Formula	System	Functional	Remark	Result
cleavage of the Si–O bond in Si(OH)F₂-OH by aqueous H₂F₃⁻	explicit solvation by 3 further H2O, 1 mol dm⁻³ etchant, by an associative mechanism	ωB97M-V/C-PCM//B3LYP-D4	this method missed its lab check	G_rel of the reactant complex (RC) at 25 °C, with the infinitely separated reactants set to zero 9.5 kJ mol⁻¹; relative Gibbs energy of TS1 (Si-F bond forming and H transfer, 25 °C, separated reactants taken as zero) 33.9 kJ mol⁻¹; free energy of intermediate 1 (adduct) at 25 °C with respect to the separated reactants -4.5 kJ mol⁻¹; relative free energy of the second transition structure (H transfer) at 25 °C, with the sum of the isolated reactants set to zero 23.6 kJ mol⁻¹; Gibbs free energy of the second intermediate (adduct) relative to the separated reactants at 25 °C 4.0 kJ mol⁻¹; Gibbs free energy of TS3 (Si-O bond cleavage) relative to the separated reactants at 25 °C 24.1 kJ mol⁻¹
wet-etch step in which aqueous F⁻ breaks the Si-N bond of the SiCN cluster model SiF₃-NHCH₃	explicit solvation by 3 further H2O, 1 mol dm⁻³ etchant, by an associative mechanism	ωB97M-V/SMD//B3LYP-D4	this method missed its lab check	G_rel of the reactant complex (RC) at 25 °C, with the infinitely separated reactants set to zero 25.4 kJ mol⁻¹; free energy of intermediate 1 (adduct) at 25 °C with respect to the separated reactants -26.4 kJ mol⁻¹; Gibbs free energy of the second intermediate (adduct) relative to the separated reactants at 25 °C 12.0 kJ mol⁻¹; ΔG(INT3, adduct) vs. separated reactants at 25 °C -80.4 kJ mol⁻¹; G(TS4) − G(separated reactants) for Si-N cleavage at 25 °C -36.7 kJ mol⁻¹; Gibbs free energy of the product complex relative to the separated reactants at 25 °C -74.8 kJ mol⁻¹
the aqueous cleavage of the Si-Ge bond of SiH3-GeH3 (a cluster model of SiGe) by OH⁻ with N(CH3)4⁺	3 further explicit waters, etchant at 1 mol/L, its parts already together, associative path	PBE0-D3(BJ)/SMD//B3LYP-D4	this method missed its lab check	G_rel of the reactant complex (RC) at 25 °C, with the infinitely separated reactants set to zero 23.9 kJ mol⁻¹; G(TS1) − G(separated reactants) for Si–O formation at 25 °C 47.8 kJ mol⁻¹; free energy of intermediate 1 (adduct) at 25 °C with respect to the separated reactants 17.6 kJ mol⁻¹; Gibbs free energy of the second intermediate (bond cleaved, new group on the central atom) relative to the separated reactants at 25 °C 7.6 kJ mol⁻¹; Gibbs free energy change at 25 °C from the isolated reactants to the third transition state (transfer of hydrogen) 12.5 kJ mol⁻¹; Gibbs free energy of the product complex relative to the separated reactants at 25 °C -50.8 kJ mol⁻¹
aqueous H₂O₂/NH₃ oxidation of the corner SiH-Si bond on an H-terminated Si10 cage representing Si(111)	extra explicit H2O: 3, etchant: 1 M and preassociated, oxidation: multistep	LC-ωPBE-D3(BJ)/SMD//B3LYP-D4	this method missed its lab check	G_rel of the reactant complex (RC) at 25 °C, with the infinitely separated reactants set to zero 29.7 kJ mol⁻¹; G(TS1) − G(separated reactants) for Si–O formation at 25 °C 64.0 kJ mol⁻¹; Gibbs energy change on forming the intermediate (bond not yet broken) from the isolated reactants at 25 °C 54.4 kJ mol⁻¹; ΔG(isolated reactants → TS2) at 25 °C (Si-O forms while Si-Si and O-O break in TS2) 95.8 kJ mol⁻¹; Gibbs free energy of the product complex relative to the separated reactants at 25 °C -416.8 kJ mol⁻¹
Ge-Ge bond cleavage in Ge(OH)₂F-GeH₃ (a cluster model of germanium) by HF₂⁻ in aqueous solution	explicit solvation by 3 further H2O, 1 mol dm⁻³ etchant, by an associative mechanism	ωB97M-V/SMD//B3LYP-D4	this method missed its lab check	G_rel of the reactant complex (RC) at 25 °C, with the infinitely separated reactants set to zero 17.2 kJ mol⁻¹; free energy of intermediate 1 (adduct) at 25 °C with respect to the separated reactants 8.4 kJ mol⁻¹; relative free energy ΔG of transition state 2 (Ge–F bond making accompanied by 2 H transfers) at 25 °C with the separated reactants taken as zero 62.3 kJ mol⁻¹; Gibbs free energy of the second intermediate (adduct) relative to the separated reactants at 25 °C 24.4 kJ mol⁻¹; ΔG of the third saddle point relative to separated reactants, breaking of the Ge-Ge bond, 25 °C 132.4 kJ mol⁻¹; free energy of the third intermediate, with the bond cleaved and a new group attached to the centre, with respect to the isolated reactants at 25 °C 116.0 kJ mol⁻¹
aqueous cleavage of the Si-P bond of Si(OH)3-PH2 (a cluster model of phosphorus-doped silicon) by F⁻	explicit solvation by 3 further H2O, 1 mol dm⁻³ etchant, by an associative mechanism	r2SCAN-D4/SMD//B3LYP-D4	this method missed its lab check	G_rel of the reactant complex (RC) at 25 °C, with the infinitely separated reactants set to zero 2.6 kJ mol⁻¹; G(TS1) − G(separated reactants) for Si–F formation at 25 °C 32.9 kJ mol⁻¹; free energy of intermediate 1 (adduct) at 25 °C with respect to the separated reactants 22.7 kJ mol⁻¹; ΔG‡(TS2) with respect to the separated reactants for Si–P bond scission at 25 °C 29.0 kJ mol⁻¹; Gibbs free energy of the second intermediate (bond cleaved, new group on the central atom) relative to the separated reactants at 25 °C -1.9 kJ mol⁻¹; Gibbs free energy change at 25 °C from the isolated reactants to the third transition state (transfer of hydrogen) -3.0 kJ mol⁻¹
Si(NH₂)F₂-N(SiH₃)₂ + NH₄⁺/HF₂⁻ reaction in water (Si–N cleavage, silicon nitride cluster model)	with 3 extra water molecules treated explicitly, 1 mol L⁻¹ preassembled etchant, via an associative pathway	ωB97M-V/C-PCM//B3LYP-D4	this method missed its lab check	G_rel of the reactant complex (RC) at 25 °C, with the infinitely separated reactants set to zero 35.3 kJ mol⁻¹; free energy of intermediate 1 (adduct) at 25 °C with respect to the separated reactants 5.5 kJ mol⁻¹; relative free energy of the second transition structure (H transfer) at 25 °C, with the sum of the isolated reactants set to zero 9.0 kJ mol⁻¹; Gibbs free energy of the second intermediate (adduct) relative to the separated reactants at 25 °C -14.2 kJ mol⁻¹; Gibbs free energy of TS3 (Si-F bond formation) relative to the separated reactants at 25 °C -2.9 kJ mol⁻¹; ΔG(INT3, adduct) vs. separated reactants at 25 °C -66.0 kJ mol⁻¹
oxidation of the Si-H bond of Si(SiH₃)F₂-H by H₂O₂ in F⁻-containing aqueous solution, Si(SiH₃)F₂-H modelling Si	extra explicit H2O: 3, etchant: 1 M and preassociated, oxidation: multistep	r2SCAN-D4/SMD//B3LYP-D4	this method missed its lab check	G_rel of the reactant complex (RC) at 25 °C, with the infinitely separated reactants set to zero 16.1 kJ mol⁻¹; relative Gibbs energy of TS1 (Si-O bond forming and H transfer, 25 °C, separated reactants taken as zero) 24.1 kJ mol⁻¹; relative Gibbs energy of the intermediate adduct (25 °C, separated reactants taken as zero) -2.5 kJ mol⁻¹; Gibbs energy of the second transition state relative to the separated reactants (Si-F forms, H-O forms, Si-H breaks, O-O breaks and H transfer, 25 °C) 7.0 kJ/mol; Gibbs free energy of the product complex relative to the separated reactants at 25 °C -471.3 kJ mol⁻¹
aqueous-phase scission of the silicon–oxygen bond in SiF₃-OSiH₃ (a molecular model for SiO₂) by H₃PO₄	explicit solvation by 2 further H2O, 1 mol dm⁻³ etchant, by an associative mechanism	ωB97M-V/SMD//B3LYP-D4	this method missed its lab check	G_rel of the reactant complex (RC) at 25 °C, with the infinitely separated reactants set to zero 23.5 kJ mol⁻¹; free energy of intermediate 1 (adduct) at 25 °C with respect to the separated reactants 10.6 kJ mol⁻¹; ΔG_TS2 relative to the free reactants (Si-O bond forming, T = 25 °C) 41.0 kJ mol⁻¹; Gibbs free energy of the second intermediate (adduct) relative to the separated reactants at 25 °C 19.9 kJ mol⁻¹; ΔG(INT3, adduct) vs. separated reactants at 25 °C 22.3 kJ mol⁻¹; Gibbs free energy change at 25 °C from the separated reactants to transition state 4 (H-transfer step) 39.6 kJ mol⁻¹
Sn-O bond scission by aqueous HF₂⁻ in SnF₃-OSi(OH)₃ (a model cluster for Sn silicate)	extra explicit waters: 3, etchant: 1 M, path: new group binds to the metal first	PBE0-D3(BJ)/SMD//B3LYP-D4	this method missed its lab check; includes the metal's uptake of water; the metal may hold too few waters; forms with a further bridge, which can be much lower, were left out	G_rel of the reactant complex (RC) at 25 °C, with the infinitely separated reactants set to zero -130.2 kJ mol⁻¹; G(TS1) − G(separated reactants) for Sn–F formation at 25 °C -68.7 kJ mol⁻¹; ΔG(INT1) at 25 °C relative to separated reactants (scissile bond intact, incoming non-water ligand coordinated to the metal) -141.5 kJ mol⁻¹; Gibbs free energy ΔG at 25 °C of the second transition state, in which the Sn–F bond forms and hydrogen is transferred, referenced to infinitely separated reactants -93.2 kJ mol⁻¹; relative free energy of the bond-intact second intermediate bearing a new non-aqua ligand on the metal (25 °C, sum of isolated reactants set to zero) -149.3 kJ mol⁻¹; G(TS3, 2 H transfers) − ΣG(isolated reactants) at 25 °C -150.7 kJ mol⁻¹
attack by two HF(aq) on the SiN_x model cluster Si(NHSiH₃)(OH)₂-NHSiH₃ with rupture of the Si–N bond	with 3 extra water molecules treated explicitly, 1 mol L⁻¹ preassembled etchant, via an associative pathway	LC-ωPBE-D3(BJ)/SMD//B3LYP-D4	this method missed its lab check	G_rel of the reactant complex (RC) at 25 °C, with the infinitely separated reactants set to zero 15.8 kJ mol⁻¹; G(TS1) − G(separated reactants) for Si–F formation at 25 °C 46.7 kJ mol⁻¹; free energy of intermediate 1 (adduct) at 25 °C with respect to the separated reactants -1.9 kJ mol⁻¹; Gibbs free energy of the second intermediate (adduct) relative to the separated reactants at 25 °C -3.2 kJ mol⁻¹; ΔG‡(TS2) with respect to the separated reactants for Si–N bond scission at 25 °C 6.6 kJ mol⁻¹; Gibbs free energy of the product complex relative to the separated reactants at 25 °C -38.6 kJ mol⁻¹
the aqueous oxidation of the Si-P bond of SiH2(OH)-PH2 (a cluster model of phosphorus-doped silicon) by ClO⁻	3 further explicit waters, etchant at 1 mol/L, multistep oxidation	LC-ωPBE-D3(BJ)/SMD//B3LYP-D4	this method missed its lab check	G_rel of the reactant complex (RC) at 25 °C, with the infinitely separated reactants set to zero 16.5 kJ mol⁻¹; G(TS1) − G(separated reactants) for Si–O formation at 25 °C 39.3 kJ mol⁻¹; relative Gibbs energy of the intermediate adduct (25 °C, separated reactants taken as zero) 28.1 kJ mol⁻¹; G(TS2) − G(separated reactants), P–O forming, Si–P breaking, O–Cl breaking, 25 °C 66.3 kJ mol⁻¹; Gibbs free energy of the product complex relative to the separated reactants at 25 °C -380.2 kJ mol⁻¹
aqueous cleavage of the Si-N bond of SiCl(OH)2-NHSiH3 (a cluster model of nitride with leftover Cl) by HF with HCl	with 3 extra water molecules treated explicitly, 1 mol L⁻¹ preassembled etchant, via an associative pathway	LC-ωPBE-D3(BJ)/SMD//B3LYP-D4	this method missed its lab check	G_rel of the reactant complex (RC) at 25 °C, with the infinitely separated reactants set to zero 16.4 kJ mol⁻¹; G(TS1) − G(separated reactants) for Si–F formation at 25 °C 43.7 kJ mol⁻¹; relative Gibbs energy of the intermediate adduct (25 °C, separated reactants taken as zero) -20.1 kJ mol⁻¹; ΔG‡(TS2) with respect to the separated reactants for Si–N bond scission at 25 °C 5.1 kJ mol⁻¹; Gibbs free energy of the product complex relative to the separated reactants at 25 °C -60.9 kJ mol⁻¹
the aqueous cleavage of the Si-Cl bond of Si(SiH3)3-Cl (a cluster model of silicon after a halogen's etch) by acid hydrolysis with H3O⁺	1 further explicit water, etchant at 1 mol/L, direct path with no adduct	DLPNO-CCSD(T)/CBS//B3LYP-D4 plus ωB97M-V/SMD solvation	this method missed its lab check; with so few waters the separated reactants lie too high, so the etchant seems too reactive	G_rel of the reactant complex (RC) at 25 °C, with the infinitely separated reactants set to zero 36.9 kJ mol⁻¹
rupture of the Si–N linkage upon OH⁻ attack on Si(NH₂)₃–NH₂ (a molecular model of silicon nitride) in aqueous media	no further explicit solvent waters, etchant at 1 M, associative pathway	r2SCAN-D4/SMD//B3LYP-D4	this method missed its lab check; with so few waters the separated reactants lie too high, so the etchant seems too reactive	G_rel of the reactant complex (RC) at 25 °C, with the infinitely separated reactants set to zero 13.2 kJ mol⁻¹; G(TS1) − G(separated reactants) for Si–O formation at 25 °C 53.2 kJ mol⁻¹; relative Gibbs energy of the intermediate adduct (25 °C, separated reactants taken as zero) 23.8 kJ mol⁻¹; relative Gibbs energy of TS2 (Si-N cleavage and H transfer, 25 °C, separated reactants = 0) 72.3 kJ mol⁻¹; Gibbs free energy of the product complex relative to the separated reactants at 25 °C -52.0 kJ mol⁻¹
aqueous oxidation of the Si-B bond of SiH2(OH)-BH3⁻ (a cluster model of boron-doped silicon) by ClO⁻	extra explicit H2O: 3, etchant: 1 mol/L, mechanism: one-step oxidation	ωB97M-V/SMD//B3LYP-D4	this method missed its lab check; continuum solvation is poor at so high a charge	G_rel of the reactant complex (RC) at 25 °C, with the infinitely separated reactants set to zero 31.1 kJ mol⁻¹; Gibbs energy of the transition state relative to the separated reactants (Si-O forms, B-O forms, Si-B breaks and O-Cl breaks, 25 °C) 82.5 kJ/mol; Gibbs free energy of the product complex relative to the separated reactants at 25 °C -443.9 kJ mol⁻¹